Calculated properties

alpha-Ga2O3 [R-3c], (10-11) surface, 8.3 Å film
functional: HSE06@PBE
calculated smallest direct gap: 3.678 eV
expt.: bulk Ga2O3 (corundum, R-3c): smallest direct gap = 5.32 eV

ordered AlP₀.₅As₀.₅(112̄0) slab [R3m], 5.9 Å thick film
functional: PET-OMat-S+D3(BJ) (machine-learned potential)
surface energy: 1.07 J/m²

L10 NiFe(101) slab, 8.2 Å thick film
functional: revPBE
net moment: 1.71 μB per atom

BeZnSeTe [P3m1]
functional: PBE
lattice constant a: 4.019 Å
lattice constant c: 6.605 Å

InGa₂Al₂Sb₅(112̄0) slab [R3m], 8.9 Å thick film
functional: PBE+D3
electron affinity: 3.72 eV

Cd2I3Cl [R-3m]
functional: SevenNet-l3i5+D3(BJ) (machine-learned potential)
energy of formation: -0.93 eV per atom

SrCu₂As₂ [I4/mmm]
functional: r2SCAN
density of states within about 0.4 eV of the Fermi level: 0.336 states/eV per atom

AgBiO₂(010) slab [C2/m], 7.1 Å thick film
functional: PBEsol
calculated band gap: 1.74 eV

Cr₁₂CdHgGe₂ [Fm3̄]
functional: LAK
energy of mixing from Cr6CdGe and Cr6HgGe in the Pm-3 structure: -0.743 meV/atom

Hf₂ZrS₃Se₃ [Cm]
functional: PBE+D3(BJ)
mean spacing of the layers: 5.923 Å

anti-CdI2-type dititanium monoxide, vanadium at the Ti position, dopant: V, 5.56%
functional: PBE
lattice constant a: 2.969 Å
lattice constant c: 4.803 Å
mean distance from the doped site to its 3 nearest neighbours: 2.146 Å
change in volume per atom: -0.799 %

BaSnHfZrO₆ [Fmm2]
functional: PBEsol
remark: doubtful
hole mass (harmonic mean over directions): 2.286 m_e

ordered Sc₀.₅Al₀.₅N [P3̄m1], Ti at the Sc position (TiSc) (site 1 of 2), 1-in-12 replacement
functional: r2SCAN+rVV10
calculated widest gap near the Fermi level: 0.445 eV
calculated gap between filled and empty levels: 0.000 eV

Ga₃Al₂As₂Sb₃(112̄0) slab [R3m], 6.4 Å thick film
functional: PBE
mean distance to the nearest neighbour: 2.577 Å
distance between the film's outermost nuclei: 4.992 Å
shortest distance between two atoms: 2.445 Å

Sc₃InGa₂N₆ [Cm], neutral Sc vacancy defect (VSc) (site 2 of 3), 24-atom host supercell
functional: r2SCAN
mean outward shift of the defect site's first shell of neighbours: 0.127 Å
largest shift of a host atom: 0.212 Å

rutile hafnium(IV) oxide(001) slab [P4₂/mnm], 9.6 Å thick film
functional: PBE
electron affinity: 2.08 eV
expt.: HfO2 (phase not stated): electron affinity = 2.5 eV